When In1 O2 Rb3 [R-3c] is calculated with WC (remark: doubtful: it includes the strain energy of another functional's geometry), the formation energy is -0.8 eV per atom.

When Mg4ZnO5 [I4/mmm] is calculated with r²SCAN (remark: doubtful: it includes the strain energy of another functional's geometry), the formation energy is -2.7 eV per atom.

When C1 Mo1 N1 Zr1 [P3m1] is calculated with r²SCAN (remark: doubtful: it includes the strain energy of another functional's geometry), the formation energy is -0.5 eV per atom.

When Li2 O8 Pd3 Te1 [R-3m] is calculated with r2SCAN+rVV10, the formation energy is -1.0 eV per atom.

When As2 Ba1 Ca2 [P-3m1] is calculated with PBE, the formation energy is -1.2 eV per atom.

We ran SevenNet-0 (machine-learned potential) on Ta1 Ti1 W2 [Pmmm] and found that its formation energy is -0.2 eV per atom.

We ran PBE+D3(BJ) on Al1 B3 Sb4 [P-6m2] and found that its formation energy is 1.0 eV per atom.

When Re1 S3 Se1 Ti1 [P3m1] is calculated with LDA (remark: doubtful: it includes the strain energy of another functional's geometry), the formation energy is -0.8 eV per atom.

When cubic ZrO2 [Fm-3m] is calculated with r²SCAN (remark: doubtful: it includes the strain energy of another functional's geometry), the formation energy is -3.7 eV per atom. In experiments on ZrO2 (phase not stated), the formation enthalpy is -1100 kJ/mol, or -3.8 eV/atom (298 K).

We ran r2SCAN+rVV10 on Pt5 S1 Se6 Te3 [P3m1] (remark: doubtful: it includes the strain energy of another functional's geometry) and found that its formation energy is -0.4 eV per atom.

When ZrPtS2Se2 [P-3m1] is calculated with PBE+D3(BJ), the formation energy is -0.9 eV per atom.

When H8 Pb1 Sn1 [Amm2] is calculated with LDA (remark: doubtful: it relaxed to a cell whose proportions differ from the given one's by over 8%), the formation energy is 0.1 eV per atom.

When Ga1 Pb1 Ta6 [Pm-3] is calculated with MACE-MPA-0 (machine-learned potential), the formation energy is 0.1 eV per atom.

When Cl1 Cs1 I2 Sn1 [Pmmm] is calculated with PET-OMAD-S (machine-learned potential), the formation energy is -1.2 eV per atom.

We ran MACE-MPA-0 (machine-learned potential) on Al4 As1 O3 P1 [P-6m2] and found that its formation energy is -1.1 eV per atom.

When Li4In2GaSb [R-3m] is calculated with PBEsol, the formation energy is -0.3 eV per atom.

When N6 Nb5 Ta1 [Pmm2] is calculated with PET-OMat-S (machine-learned potential), the formation energy is -1.2 eV per atom.

We ran rVV10 on Mo1 Se4 Te4 W3 [Pm] and found that its formation energy is -0.2 eV per atom.

We ran AM05 on Nb1 O6 Sn1 Sr2 [P4/mmm] and found that its formation energy is -2.5 eV per atom.

When GdPrIr2Al4 [Immm] is calculated with PBE+U, the formation energy is -0.7 eV per atom.

When Co1 Ge1 Ni1 Si1 [Pmn2_1] is calculated with PBE (remark: doubtful: it includes the strain energy of another functional's geometry), the formation energy is -0.3 eV per atom.

When B8N7P [Fmm2] is calculated with PET-MAD-S 1.6 (machine-learned potential) (remark: doubtful: it includes the strain energy of another functional's geometry), the formation energy is -1.0 eV per atom.

We ran MACE-MPA-0 (machine-learned potential) on Nb3C2 [Pnma] and found that its formation energy is -0.4 eV per atom.

When Al1 Ga2 O6 Sc1 [P4/mmm] is calculated with LAK (remark: doubtful: it includes the strain energy of another functional's geometry), the formation energy is -1.7 eV per atom.

We ran PW91 on Bi1 O6 Pb2 Ta1 [I4/m] (remark: doubtful: it includes the strain energy of another functional's geometry) and found that its formation energy is -1.7 eV per atom.

We ran PBEsol on Nb1 O1 Se1 [Cmmm] and found that its formation energy is -1.6 eV per atom.

When a 2D sheet of Cd2 I1 P1 is calculated with PBE+D3(BJ) (remark: doubtful: it includes the strain energy of another functional's geometry), the formation energy is -0.2 eV per atom.

When Bi1 Ni3 Sn1 [P-6m2] is calculated with r2SCAN+rVV10 (remark: doubtful: it includes the strain energy of another functional's geometry), the formation energy is 0.1 eV per atom.

When In2 S1 Se1 [P2_1/m] is calculated with PET-OMAD-S+D3(BJ) (machine-learned potential), the formation energy is -0.5 eV per atom.

We ran rSCAN on Ag2 Ga1 Sr1 [R-3m] (remark: doubtful: it includes the strain energy of another functional's geometry) and found that its formation energy is -0.3 eV per atom.

When Mo1 Pt2 S8 Sn1 [Cm] is calculated with rVV10, the formation energy is -0.5 eV per atom.

When Al1 In1 Sb2 [P3m1] is calculated with PBEsol, the formation energy is 0.1 eV per atom.